{"compound": "sulfur at the asymmetric (10 -6 -4 1)/(8 -6 -2 -9) grain boundary with 70° misorientation in hexagonal close-packed ruthenium", "system": "lowest-energy decoration found, 7.94 solute atoms per nm²", "method": "r2SCAN", "remark": "not checked against measurements; the solute changed the boundary's structure; a lower structure may exist", "Ē_seg per solute atom from the most stable bulk Ru site, negative if bound [eV]": -2.98}